{"formula": "β-SiC", "case": "substitutional iron impurity at the carbon site (Fe_C), RTA, T = 300 K, q = +1, S = 1/2, Fe displaced into an interstitial-vacancy-like configuration, defect density 1e20 cm⁻³, without electron-phonon scattering", "xc": "HSE06 (partly with r2SCAN force constants) + T-matrix and Boltzmann transport", "remark": "the same calculation in r2SCAN missed its lab check on dopants that give free carriers; the defect's scattering is probably a little low; leaves out scattering by the defect's spin or reorientation; may not be converged in the phonon mesh; from a small supercell, whose images affect the defect strongly", "frequency below which phonons contribute 50% of κ_L [THz]": 1.9, "phonon mean free path ℓ at which the normalised accumulated κ is 50% [nm]": 3600}
{"formula": "CCHCHCO on the (110) surface of molybdenum", "xc": "rev-vdW-DF2", "net adsorbate charge (Bader partitioning of the electron density) [e]": -2.00, "adsorption-induced work function change at a coverage of one adsorbate per 1.12 nm² [eV]": -0.26, "highest unscaled harmonic adsorbate frequency ω_max [cm-1]": 3061}
{"formula": "threefold-coordinated Si atom bonded to two O and one Si near the interface of SiO2 on Si0.75Ge0.25(110) strained to the in-plane lattice constant of Si", "case": "1.4 Å from interface 1 on the amorphous SiO2 side", "xc": "HISS", "remark": "one site in one model; the same calculation in HSE06 missed its lab check", "spacing of the (q/q−1) and (q+1/q) charge transition levels, U_eff = ε(q/q−1) − ε(q+1/q), at q = 0 [eV]": 1.11}
{"formula": "oxidative reaction of CH3C(O)OOH with the Si–H bond of SiH2(SiH3)–H (a molecular model of silicon) in aqueous medium", "case": "multistep oxidation in 1 M etchant with 3 extra explicit solvent waters", "xc": "r2SCAN-D4/SMD//B3LYP-D4", "remark": "this method missed its lab check", "largest free energy barrier at 25 °C measured from the reactants or any preceding minimum [kJ mol⁻¹]": 117.6, "log10(k_Eyring/s⁻¹) per bond at 25 °C with 1 mol/L etchant": -7.8}
{"formula": "Al3 Os2", "sg": "I4/mmm", "case": "off-center substitutional O at the Al site, crystallographic Al site with multiplicity 4 and Wyckoff letter e", "xc": "DFT (PBEsol)", "remark": "not checked against measurements", "ΔE_f relative to the most stable O site (Os-rich limit set by E_f = 0 for a native defect) [eV]": 1.07, "ΔE_f relative to the most stable O site (Al-rich limit set by E_f = 0 for a native defect) [eV]": 3.81, "ΔE_f relative to the most stable O site (midpoint chemical potentials) [eV]": 2.44}
{"formula": "sapphire (Al2O3)", "case": "copper in an interstitial position (Cu_i), charge +3, spin 1, about S6 symmetry, nucleus: Al with 6 O at 1.80 to 1.98 Å, 2.28 Å from the atom with the most spin, mean of 2 alike", "xc": "r2SCAN on HSE06 geometries", "aluminum-27 nuclear quadrupole coupling eQV_zz/h [MHz]": -0.76, "∫(ρ↑ − ρ↓) dV over the atom's Voronoi cell [electrons]": -0.005}
{"formula": "free-standing (110) slab of cubic (Fm-3m) HfO2 with 5 cation layers", "case": "bare slab, symmetry preserved", "xc": "r2SCAN on r2SCAN+rVV10 geometries", "remark": "not checked against measurements", "ΔE_bulk of the parent phase relative to the m-phase (P21/c) [meV per cation]": 233.2}
{"formula": "short-circuited metal-ferroelectric-metal stack of orthorhombic Pca2_1 ZrO2(001) with LaO-terminated LaNiO3(001) on both sides", "case": "8 cation planes thick, cubic perovskite LaNiO3 strained to fit the film, abrupt single-domain model, polarization counted from cubic fluorite", "xc": "r2SCAN+rVV10", "remark": "not checked against measurements", "avg. out-of-plane polar cation–anion offset (bulk) [Å]": 0.29}
{"formula": "α-cristobalite SiO2(101) with 4.9 single silanols per nm²", "case": "band of the O-H stretch of OH bonded to Hf (the 3rd highest in wavenumber of 3 such; one mode per cell) at the reacting site before the step Hf-O-H* + ZrCl4 → Hf-O-ZrCl3* + HCl (earlier: HfCl4 binds at O-H and loses Cl as HCl, then H2O replaces the grafted group's Cl with OH, releasing HCl (three times)), 1.6 nm² cell", "xc": "rev-vdW-DF2", "remark": "such values missed their lab check in r2SCAN+rVV10", "harmonic frequency [cm-1]": 3683}
{"formula": "oxygen outdiffusion at the silicon-terminated (111) surface of C54 TiSi2", "case": "axes a < b < c, the most weakly bound atom of an adsorbed layer of 4.4 O atoms/nm² (3 per cell), with the others left on the surface, from its most stable site up to 2.15 Å deep to that on the surface", "xc": "RPBE + harmonic transition-state theory on rescaled rev-vdW-DF2 geometries and vibrations", "remark": "not checked against measurements; the clean surface is partly reconstructed; metastable, as a structure with a displaced host atom lies lower", "lg(k/s⁻¹) at 200 °C": 11.8, "lg(k/s⁻¹) at 300 °C": 12.0, "lg(k/s⁻¹) at 400 °C": 12.2}
{"formula": "clean NiAl(110)", "case": "O atom (bonded to C, and to Al of the surface) of intact adsorbed EtCOOH, coverage = 1.08/nm2", "xc": "PBEsol ΔSCF on r2SCAN+rVV10 geometries", "remark": "its lab check passed, but had no case like this", "O 1s core-level binding energy relative to E_F (calibrated against one experimental peak) [eV]": 532.76}
{"formula": "Si(100)-(2×1) with 0.5 ML OH and 0.5 ML H (one of each on every dimer, OH all on one side of the row)", "case": "band of the antisymmetric deformation of CH3 bonded to N (the higher in wavenumber of 2 such; 3 modes per cell) at the reacting site after the step O-H* + Hf(NEtMe)4 → O-Hf(NEtMe)3* + HNEtMe, 1.2 nm² per periodic cell", "xc": "DFT (PBEsol)", "remark": "not checked against measurements; the product may have lower forms", "out-of-plane IR intensity per cell [km/mol]": 7.0}
{"formula": "N(CH3)2 on the mixed aluminum/rhodium-terminated RhAl (110) surface", "xc": "rev-vdW-DF2", "remark": "this method missed its lab check", "E_f [CH4(g)/NH3(g)/H2(g) reference] [eV]": 1.35}
{"formula": "Al7 N8 Sc1", "sg": "Cm", "case": "substitutional indium impurity at the scandium site (In_Sc), alloy with ordered site occupancies", "xc": "DD-RSH-CAM", "remark": "this charge state isn't settled", "nearest-neighbour In–N distance, charge state +1 [Å]": 2.04, "displacement of In from the lattice site in charge state +1 [Å]": 0.07, "nearest-neighbour In–N distance, charge state 0 [Å]": 2.08, "displacement of In from the lattice site in charge state 0 [Å]": 0.04}
{"formula": "clean (110) surface of tungsten", "case": "reaction MoCl5 → MoCl4* + Cl* at a full inhibitor layer of 1,2-ethanedithiol (bound by ethanedithiol → C2H4* + 2 S* + H2; 2.0 per nm²), at a gas pressure of 10 Pa, in a 1.48 nm² simulation cell", "xc": "transition-state theory on r2SCAN+rVV10", "remark": "not checked against measurements; from a constrained structure, not a true saddle; the inhibitors move aside, over an unknown barrier; with estimated vibrations", "base-10 logarithm of the reverse rate coefficient in s⁻¹ at 400 °C": 4.5, "log10 of the reactive sticking probability at 400 °C": 0.0}
{"formula": "a-GaZnO (Ga:Zn = 1:5)", "case": "O atom (of a hydroxyl; neighbours Ga at 1.89 Å (which has 4 O), Zn at 1.96 Å (4 O); H at 0.988 Å; 0.99 Å from the defect) at interstitial H (charge +1; as a hydroxyl; nearest metals Ga at 2.3 Å, Zn at 2.6 Å, Ga at 2.7 Å, Zn at 2.9 Å and Zn at 3.1 Å)", "xc": "HSE06 ΔSCF on r2SCAN geometries", "remark": "a learned potential made the glass; without the cell's charged background, about 0.2 eV higher per unit of positive charge", "core-electron binding energy shift ΔCEBE of O 1s from the O mean in the defect-free film [eV]": 1.07}
{"formula": "Cd1 Co1 La4", "sg": "F-43m", "case": "r2SCAN-relaxed structure", "xc": "LAK", "resistivity–mean free path product, constant-λ approximation [×10⁻¹⁶ Ω m²]": 46.0}
{"formula": "surface reaction NH2N_ads → NHN_ads + H_ads on single-crystal Ru(10-15)", "xc": "harmonic transition-state theory on optB88-vdW//rev-vdW-DF2", "remark": "the same calculation in rev-vdW-DF2 missed its lab check on barriers", "base-10 logarithm of the forward reaction rate constant in s⁻¹ at 200 °C": 7.1, "base-10 logarithm of the forward reaction rate constant in s⁻¹ at 300 °C": 8.2, "base-10 logarithm of the forward reaction rate constant in s⁻¹ at 400 °C": 8.9, "log10 of the reverse rate constant in s⁻¹ at 300 °C, per site at unit coverages": -0.2}
{"formula": "clean Cu2O(111) surface", "case": "ordered monolayer of the carboxylic acid C9H18O2 (R-COOH → RCOO* + H*, R = octyl, H* on a surface anion), 3.23 molecules per square nanometre, with 1 in the computational cell", "xc": "BEEF-vdW on rev-vdW-DF2 geometries", "remark": "not checked against measurements; a non-stoichiometric surface may be more stable; protons moved, so the layer isn't quite the equation's product; includes a rearrangement of the surface", "ΔE_rxn per molecule (vs uncoated surface + gas, negative if favourable) [eV]": -1.85}
{"formula": "β-Si3N4(0001) with 6.0 OH and 6.0 NH per nm²", "case": "reaction O-H* + Ru(EtCp)2 → O-Ru(EtCp)* + EtCpH (Ru(EtCp)2 = bis(ethylcyclopentadienyl)ruthenium), 1.50 nm² cell, gas at 10 Pa", "xc": "transition-state theory on r2SCAN+rVV10", "remark": "this method missed its lab check on sticking probabilities; the slab has a lower form", "log10 of the net rate per site in s⁻¹ at 150 °C, ignoring competing reactions": -18.9, "log10 of the net rate per site in s⁻¹ at 250 °C, ignoring competing reactions": -14.3, "log10 of the net rate per site in s⁻¹ at 350 °C, ignoring competing reactions": -11.2, "log10 of the net rate per site in s⁻¹ at 450 °C, ignoring competing reactions": -9.0}
{"formula": "amorphous In-Ga-Zn oxide (In:Ga:Zn = 2:2:1)", "case": "O atom (bonded to 2 In and 1 Ga; 3.90 Å from the defect) at interstitial H (charge +1; as a hydroxyl; nearest metals Zn at 2.3 Å, In at 2.5 Å, Zn at 2.6 Å, In at 2.6 Å and In at 2.8 Å)", "xc": "r2SCAN meta-GGA", "remark": "such values missed their lab check; a learned potential made the glass", "electric quadrupole coupling constant C_Q of the O-17 nucleus [MHz]": 3.01, "quadrupolar asymmetry": 0.38}
{"formula": "In-Ga-Zn oxide (amorphous, 2:1:1 metal atomic ratio)", "case": "Ga atom (bonded to 5 O; 2.43 Å from the defect) at an O vacancy holding one H (charge +1; as H on metal; the missing O was bonded to 2 Ga and 1 Zn; nearest metals Ga at 1.9 Å, Zn at 1.9 Å, Ga at 2.4 Å, Ga at 2.4 Å and Ga at 3.4 Å)", "xc": "LAK on r2SCAN geometries", "remark": "such values missed their lab check; a learned potential made the glass; the sign means little, as η is near 1", "⁷¹Ga C_Q [MHz]": -10.0}
{"formula": "Pt(PF3)4 dissociation into Pt(PF3)3 and PF3 on the Si-terminated (011) surface of PtSi (lattice axes b < a < c)", "xc": "RPBE//rev-vdW-DF2", "remark": "this method puts whole depositions too far uphill", "ΔE of reaction with adsorbates at infinite separation [eV]": 0.10}
{"formula": "the reactant complex of the gas-phase reaction Hf(CH3O)3Cp + HOSiH2OSiH2OH → Hf(OSiH2OSiH2OH)(CH3O)2Cp + CH3OH", "case": "singlet; path: direct proton transfer from the second OH; second reactant: a molecular model of a pair of neighbouring silanols; surface modeled: silica", "xc": "PW6B95-D3(BJ)//ωB97X-D3(BJ)", "remark": "not checked against measurements", "relative enthalpy at 298 K (vs. separated reactants) [kJ mol⁻¹]": -63.8}
{"formula": "2D NbOBr2 (monolayer, NbOI2 prototype)", "case": "at +4% strain along the halogen-bridged axis with the other axis held, relaxed from a polar start", "xc": "DFT (PBEsol)", "remark": "the same calculation in r2SCAN+rVV10 missed its lab check", "polar displacement of the metals along the metal-oxygen chain axis [Å]": 0.096}
{"formula": "bare copper (111) facet", "case": "etch step CH3F(g) → CH3 (on 3 Cu) + F (on 3 Cu) (CH3F breaking its C-F bond), 0.88 nm² slab cell", "xc": "r2SCAN+rVV10", "remark": "not checked against measurements", "E_ads of the reactant prior to reaction (more negative = stronger binding) [eV]": -0.28, "ΔE_rxn (separated reactants → product) [eV]": -0.93}
{"formula": "O_i in a-In-Zn-O (In:Zn = 5:1)", "case": "at a site where it rests at charge 0 as a peroxide ion, with O bonded to In at 2.24 Å, In at 2.26 Å, In at 2.48 Å, and O bonded to Zn at 1.99 Å, In at 2.16 Å, In at 2.47 Å, Fermi level at the conduction band minimum, against ½O2", "xc": "HISS", "remark": "a learned potential made the glass; not checked against measurements, and a related check on crystals missed; a single hole may be bound too weakly; one site in one model; a lower form of another sort isn't counted", "ΔE_f (charge -1) [eV]": 0.30}
{"formula": "CHNH* → HCN* + H* on Al/Sc-terminated Al3Sc(111)", "xc": "harmonic transition-state theory on optB88-vdW//rev-vdW-DF2", "remark": "the same calculation in rev-vdW-DF2 missed its lab check on barriers", "base-10 logarithm of the forward reaction rate constant in s⁻¹ at 200 °C": 2.3, "base-10 logarithm of the forward reaction rate constant in s⁻¹ at 300 °C": 4.2, "base-10 logarithm of the forward reaction rate constant in s⁻¹ at 400 °C": 5.6, "log10 of the reverse rate constant in s⁻¹ at 300 °C, per site at unit coverages": 3.3}
{"formula": "a-SiN:H with 20 at.% H (Si44N62H26 model)", "case": "one HF molecule, most stable site in a single supercell, center 1.92 Å from the nearest unperturbed host atom, shortest guest–host distance d(H–N) = 1.45 Å", "xc": "PBE0-D3(BJ) on r2SCAN+rVV10 geometries", "remark": "not checked against measurements; the glass is a bond-switching model; for the intact gas, which may also react with the glass", "gas insertion energy E_ins (w.r.t. the free gas, negative for binding) [eV]": -0.70}
{"formula": "ionic dissociation of C4H6O6 in liquid H2O yielding C4H5O6⁻ + H⁺", "case": "ligand, in any protonation state: L-tartrate", "xc": "PBE0-D3(BJ)/SMD//B3LYP-D4 with 12 explicit outer waters", "remark": "the method's mean absolute error on like measurements is 1.6 log units", "acid dissociation constant (pKa) at 25 °C": 1.0}
{"formula": "zinc-blende GaP", "sg": "F-43m", "case": "substitutional oxygen impurity at the phosphorus site (O_P), in the q = -1 charge state", "xc": "r2SCAN meta-GGA", "remark": "such values missed their lab check, which had only other elements", "initial-state Ga 2p core-level binding energy shift relative to the pristine crystal for an atom 3.8 Å from the defect center [eV]": -0.29, "P 2p binding-energy shift from the defect-free crystal in the initial-state approximation (average of 2 atoms 3.8 Å from the defect center) [eV]": -0.15, "Ga 2p binding-energy shift from the defect-free crystal in the initial-state approximation (average of 2 atoms 4.0 Å from the defect center) [eV]": -0.35, "initial-state P 2p core-level binding energy shift relative to the pristine crystal, averaged over 2 atoms at 4.1 Å from the defect center (lower value of 2 inequivalent site types at that distance) [eV]": -0.40, "P 2p BE shift vs. defect-free bulk in the initial-state approximation (single atom 4.1 Å from the defect centre, higher-valued of 2 environments at this distance) [eV]": -0.21, "initial-state P 2p core-level binding energy shift relative to the pristine crystal for an atom 4.6 Å from the defect center [eV]": -0.46}
{"formula": "wurtzite ZnO", "case": "substitutional copper impurity at the zinc site adjacent to a zinc vacancy (Cu_Zn–V_Zn), charge 0, spin 3/2, about C1 symmetry, nucleus: Cu with 4 O at 1.82 to 1.94 Å, part of the defect and with the most spin", "xc": "DD-PBE0 on HSE06 geometries", "remark": "not checked against measurements; sensitive to the k-mesh; rough, as it's sensitive to the k-mesh", "copper-63 quadrupolar coupling constant [MHz]": 64.1}